HSE06 run on Zr4Ni4AlGaSb2 in I-4 finished: volume = 18 Å³ per atom
PBE0 run on RbSnSe2F in P21/m finished: theoretical band gap = 2.5 eV
DD-r²SCANH run on CuPbAsO4 in P-1, +0.75% biaxial strain in the (001) plane (remark: doubtful: a label or description may not fit the structure that was computed) finished: theoretical band gap = 4.1 eV
AM05 run on Pb3Ge11 in R3m finished: theoretical band gap = 0.0 eV
LDA run on Al4P2AsSb in I-4 (remark: doubtful) finished: electron effective mass = 0.26 electron masses
PET-OMat-S (machine-learned potential) run on TiV2Co6Sn3 in Immm, at 4 GPa (remark: without LO-TO splitting) finished: highest zone-center phonon = 278 cm⁻¹
r²SCAN+D3(BJ)-ATM+SOC run on Cu2InGaTe4 in I-42m, +1.5% biaxial strain in the (001) plane finished: energy relative to the unstrained cell = 2.600 meV/atom, mean in-plane stress, positive in tension = 0.956 GPa
HSE03 run on ZnPd2Cu in Fm-3m, +1.6% biaxial strain in the (110) plane, other dimensions held finished: density of states within about 0.2 eV of the Fermi level = 0.132 states/eV per atom, energy relative to the unstrained cell = 7.062 meV/atom, mean in-plane stress, positive in tension = 4.904 GPa